Computed values

r2SCAN, for the best-conducting or the mean polarisation predicts that BaPd2Sn (Pnma) (remark: above a zero of ε1 at 1.11 eV that is too damped to count) has a lowest plasmon energy (best-conducting or mean polarization) of 10.57 eV. r2SCAN gives Zr2TiO6 (Pbcn) an ε(0) of 43.0. r2SCAN+U predicts that Mn2O(BO3) (P2_1/c) has a minimum optical vibrational frequency of 84 1/cm. r2SCAN gives Sr5Sn3 (I4/mcm) a spectral width of the hyperbolic region of 0.00 eV, a C* value in CIELAB colour space of 1, a perceptual lightness L* of 77, a colour coordinate a* of -1, a CIE b* of 0.0 and a solar absorptance of a flat surface of 56 %.